MS0 gives S substituting for Sb in HgSbP [P3m1] (1 in 9) a substitutional energy of 0.9 eV.
HSE06 predicts that a (112̄0)-oriented Ba₂PdAu₆Si surface [R3̄m] (9.9-Å-thick slab) has a calculated VBM–CBM gap of 0.0 eV.
SevenNet-0 (machine-learned potential) predicts that trirutile ZnTa₂O₆ has an E_f of -2.6 eV/atom.
PET-OMat-S (machine-learned potential) gives Y₇Pd₂S₂ [Imm2] a VRH shear modulus G of 27.60 GPa, a VRH Young's modulus of 71.57 GPa, a Poisson's ratio (Hill) of 0.297, a vL (polycrystal) of 4.162 km s⁻¹, a vt (polycrystal) of 2.238 km s⁻¹ and a ΘD (elastic) of 255.7 K.
r2SCAN+rVV10 predicts that a (112̄0)-oriented Na₂LiCoH₆ surface [P3̄m1] (7.5-Å-thick slab) has a conduction band minimum below the vacuum level of 2.8 eV.
vdW-DF-cx gives the (001) surface of Ti2Pt3 [Cmcm] (9.2 Å film) an E_vac − EF of 4.3 eV.
MACE-MPA-0 (machine-learned potential) gives TiTaB₃ [Cmcm] an incompressibility of 311 GPa.
r2SCAN predicts that Ca₃AuSn₃Ge₂ [P31m] has a D(E) averaged from about 0.4 eV below to about 0.4 eV above EF of 0.375 states/eV per atom.